Formula & Space group & Case & Method & Remark & Result \\
\hline
Ti$_{6}$Pb$_{2}$O & P-3m1, #164 & (10-10) surface, t$_{film}$ = 15.4 Å & vdW-DF2 & doubtful: it includes the strain energy of another functional's geometry & E$_{surf}$ 0.87 J/m² \\
Sc$_{2}$Mn$_{2}$O$_{7}$ & Fd-3m, #227 & titanium substituting for scandium, 1/8 substitution & r2SCAN+rVV10 & doubtful: the cell isn't fully relaxed & calculated largest energy gap near the Fermi level 1.873 eV; calculated electronic gap between occupied and empty levels 0.000 eV \\